First-principles data

monoclinic zirconium dioxide, C_{O}–Sc_{Zr} center, charge +1, spin 1, on the O site with 3 Zr at a mean 2.09 Å, about C1 symmetry, nucleus: Zr with 6 O at 2.10 to 2.23 Å and 1 C at 2.37 Å, 2.37 Å from the atom with the most spin | r²SCAN on HSE06 geometries (remark: the isotropic part lacks core polarization; in a test radical the isotropic part was over 25% off the all-electron value) | axial ⁹¹Zr hyperfine coupling b (A∥ = a + 2b) -5.75 MHz
HZO (HfZrO4) (#7), point defect Co_{Hf}, polar orthorhombic phase, Hf and Zr in alternate (001) planes, charge -1, spin 2, about C1 symmetry, nucleus: Zr with 7 O at 2.00 to 2.29 Å, 3.54 Å from the atom with the most spin | PBEsol on HSE06 geometries (remark: hardly checked against measurements for such a metal; the isotropic part lacks core polarization) | axial ⁹¹Zr hyperfine coupling b (A∥ = a + 2b) -0.55 MHz